Computed values

Formula, Symmetry, System, Functional, "r2SCAN Boltzmann-transport lattice thermal conductivity κ_lat at 300 K, averaged over x, y and z, with the mass of one element artificially changed [W m-1 K-1]", "Largest eigenvalue of κ_lat (r2SCAN, phonon BTE, T = 300 K, one element's mass altered) [W m-1 K-1]", Smallest principal component of the lattice thermal conductivity tensor at 300 K from the Boltzmann transport equation with r²SCAN and a modified mass for one element [W m-1 K-1], r2SCAN-BTE phonon thermal conductivity anisotropy factor (highest/lowest direction) at 300 K after changing the atomic mass of one element, "κ_lat (avg., isotopically pure, 300 K, r2SCAN-BTE, mass of one element modified) [W m-1 K-1]", "Mean fractional linewidth ⟨Γ/ω⟩ at T = 300 K from the phonon BTE (r2SCAN, one element assigned a different mass) [%]"
GeAsS, P-1, "temperature: 300, mass of: Ge, mass: 28.1", "Boltzmann equation in r2SCAN+rVV10, with Ge's mass set to 28.1", 8.41, 16.41, 1.86, 8.84, 8.52, 0.93
CuAlTeSe, No. 9, "temperature: 300, mass of: Se, mass: 32.1", "Boltzmann equation in r2SCAN, with Se's mass set to 32.1", 7.29, 8.27, 6.67, 1.24, 7.39, 2.13
ordered ZnSe0.2S0.8, No. 82, "temperature: 300, mass of: Se, mass: 32.1", "Boltzmann equation in r2SCAN, with Se's mass set to 32.1", 33.01, 33.77, 31.50, 1.07, 36.08, 1.76
CaCu2O4, No. 88, "temperature: 300, mass of: O, mass: 64.0", "Boltzmann equation in r2SCAN, with O's mass set to 64", 9.34, 11.82, 8.10, 1.46, 9.40, 0.92
GaAl2N3, No. 36, "temperature: 300, mass of: N, mass: 5.4", "Boltzmann equation in r2SCAN, with N's mass set to 5.4", 165.72, 174.82, 159.04, 1.10, 175.82, 0.17
lanthanum magnesium titanate (La2MgTiO6), No. 14, "temperature: 300, mass of: La, mass: 300.0", "Boltzmann equation in r2SCAN, with La's mass set to 300", 4.24, 4.83, 3.73, 1.30, 4.26, 2.54
HoGaO3, No. 62, "temperature: 300, mass of: Ho, mass: 40.1", "Boltzmann equation in r2SCAN, with Ho's mass set to 40.1", 7.96, 8.25, 7.52, 1.10, 7.99, 1.99
InAlSb2, P-4m2, "temperature: 300, mass of: In, mass: 69.7", "Boltzmann equation in r2SCAN+rVV10, with In's mass set to 69.7", 24.03, 25.42, 21.23, 1.20, 24.34, 0.48
Tb7RhBr12, No. 148, "temperature: 300, mass of: Br, mass: 126.9", "Boltzmann equation in r2SCAN, with Br's mass set to 126.9", 0.50, 0.53, 0.48, 1.12, 0.50, 3.20
AlGeO3, No. 162, "temperature: 300, mass of: Ge, mass: 300.0", "Boltzmann equation in r2SCAN, with Ge's mass set to 300", 32.54, 35.03, 27.57, 1.27, 35.93, 0.71
Cu2GaAlO4, No. 164, "temperature: 300, mass of: Cu, mass: 107.9", "Boltzmann equation in r2SCAN, with Cu's mass set to 107.9", 39.18, 53.06, 32.24, 1.65, 39.96, 1.80
Al2GeTe, No. 122, "temperature: 300, mass of: Al, mass: 69.7", "Boltzmann equation in r2SCAN+rVV10, with Al's mass set to 69.7", 13.86, 14.06, 13.45, 1.05, 14.23, 0.79